{"compound": "the gas-phase dissociative ionization e⁻ + Mn(allyl)2 → Mn(allyl)⁺ + allyl + 2 e⁻", "method": "PBE0-D3(BJ)//ωB97X-D3(BJ)", "remark": "not checked against measurements; a ground state's spin is unsure", "thermochemical threshold energy at 0 K [eV]": 8.76}
{"compound": "amorphous SiO2", "system": "one N2 molecule, at one cell's lowest site, centred 3.4 Å from the nearest atom of the undisturbed glass, closest contact N to O 3.27 Å", "method": "PBE0-D3(BJ) on r²SCAN+rVV10 geometries", "remark": "not checked against measurements; a learned potential made the glass", "solution energy (from the free gas, negative if bound) [eV]": -0.32}
{"compound": "CdTe", "space_group": "F-43m", "system": "90° Shockley partial, Burgers vector 1/6⟨112⟩, line along ⟨110⟩, glide plane (111), lowest core structure found, dipole array with cores 21 Å apart", "method": "DFT (r2SCAN)", "remark": "not checked against measurements; the cell has little or no gap, so it may not be converged", "shortest Cd-Te bond (at the Cd core) [Å]": 2.73, "longest Cd-Te bond (at the Cd core) [Å]": 3.00}
{"compound": "single aluminum atom adsorbed on a suspended GaS monolayer", "method": "hybrid DFT (HSE06)", "most stable charge with Fermi level in mid gap [e]": 1, "highest stable charge [e]": 1, "lowest stable charge [e]": -1}